Formula, Space group, Case, Theory, Remark, Result
VHf₃S₈, "P2/m, No. 10", "Nb_Hf center (site 1 of 3), 1 out of 6", r2SCAN+D3(BJ), -, substitution energy 2.01 eV
Fe₃N₂, "Pnma, No. 62", -, DFT-PBEsol, -, mean atomic volume 8.2 Å^3/atom
TaHfSi₂C₄, "P3m1, No. 156", -, PET-OMat-S (machine-learned potential), -, incompressibility 179 GPa
scheelite-type YVO4, I41/a, "(101) surface, 13.7 Å film", AM05, -, E_vac − E_CBM 2.66 eV
CuPd₅Mn₂, "I4/mmm, No. 139", "Ni_Cu center, 1 out of 4", DFT (r2SCAN), -, DOS within ~0.4 eV of EF 0.595 states/eV per atom; spin polarisation near the Fermi level -23.54 %; M_tot per cell 37.96 μB; max. atomic spin moment ms 4.216 μB
Sc₄NS, "C2/m, No. 12", "P_S center, 1 out of 6", DFT (LDA), -, DOS within ~0.4 eV of EF 0.695 states/eV per atom
Sn₅InAu₄, "C2/m, No. 12", -, optPBE-vdW, -, DOS within ~0.4 eV of EF 0.396 states/eV per atom
Ta₅BGe₃, "P6₃/mcm, No. 193", "Va_Ta⁰ center (8-fold site), 36-atom supercell, elemental reference states", DFT (r2SCAN), -, energy of formation 0.72 eV
Al₂CuTi (112̄0) surface, "R3̄m, No. 166", t_film = 7.1 Å, r2SCAN+D3(BJ), doubtful: it includes the strain energy of another functional's geometry, surface energy γ 1.67 J m-2
Cd2SeTe, Pmc21, -, DFT (r2SCAN), -, theoretical VBM–CBM gap 1.02 eV
NiIrSi (110) surface, "F4̄3m, No. 216", t_film = 11.5 Å, v2-sregTM, -, DOS within ~0.2 eV of EF 0.573 states/eV per atom
MgMoN2, P63/mmc, "Au substituting for Mg, 1 in 8", hybrid DFT (HSE06), doubtful, M_tot per cell 0.062 μB; max. atomic spin moment ms 0.031 μB
GaIr₂LaGe (100) surface, "P4/nmm, No. 129", t_film = 6.3 Å, HISS, doubtful: it includes the strain energy of another functional's geometry, surface energy γ 1.56 J m-2
Sn₂In₆Ag₃Au₅, "Pmm2, No. 25", "Va_Sn⁰ center (next to 1 Ag and 6 Au), 32-atom supercell, elemental reference states", OFR2, doubtful: it includes the strain energy of another functional's geometry, energy of formation 1.11 eV
SnBe₂SiAs₄, "I4̄, No. 82", "Ga_Be center (site 2 of 2), 1 out of 10", SevenNet-l3i5 (machine-learned potential), -, substitution energy -0.05 eV
Al₂In₃PSb₄ (010) surface, "Cm, No. 8", t_film = 8.8 Å, DFT (r2SCAN), -, mean nearest-neighbor separation 2.601 Å; film thickness t from the outermost nuclear positions 7.497 Å; closest atom–atom distance 2.316 Å